r2SCAN predicts that Ba2SrAu3O6 (C2/m) has a mean distance from Ba to its 6 nearest neighbours of 2.669 Å and a mean distance from Sr to its 6 nearest neighbours of 2.518 Å.

r2SCAN predicts that BaIrO4 (C2/c) has a mean distance from Ba to its 6 nearest neighbours of 2.699 Å.

PBEsol predicts that Ba4Sr2N3H3 (C2/m) has a mean distance from Ba to its 6 nearest neighbours of 2.796 Å and a mean distance from Sr to its 6 nearest neighbours of 2.693 Å.

r2SCAN gives Ba2SrMg2As4 (C2/m) a mean distance from Ba to its 6 nearest neighbours of 3.428 Å and a mean distance from Sr to its 6 nearest neighbours of 3.238 Å.

HSE06 gives Ba2Sr2PBr5 (Immm) a mean distance from Ba to its 6 nearest neighbours of 3.289 Å.

HSE06 gives Ba3Sr2SnS6 (C2) a mean distance from Ba to its 6 nearest neighbours of 3.158 Å and a mean distance from Sr to its 6 nearest neighbours of 3.053 Å.

HSE06 gives Ba3SrPBr5 (Imm2) a mean distance from Ba to its 6 nearest neighbours of 3.286 Å.